DFT results

| Formula | Space group | Method | Result |
|---|---|---|---|
| monoclinic Cu3B2P2O9(HPO4)(OH)2 | Cc | r2SCAN+U | number of electrons in occupied 3d states per Cu atom 9.2; DOS-weighted average of E − E_VBM over occupied Cu 3d states -3.33 eV; number of electrons in occupied 1s states per H atom 0.4; DOS-weighted average of E − E_VBM over occupied H 1s states -7.26 eV; number of electrons in occupied 2p states per B atom 1.1; DOS-weighted average of E − E_VBM over occupied B 2p states -6.94 eV |
| rhombohedral Sc4Ir2ZnGa | R-3m | r2SCAN meta-GGA | number of electrons in occupied 4s states per Ga atom 1.3; centroid of the occupied Ga 4s PDOS (E_F = 0) -6.83 eV; number of electrons in occupied 4p states per Ga atom 2.7; centroid of the occupied Ga 4p PDOS (E_F = 0) -2.68 eV |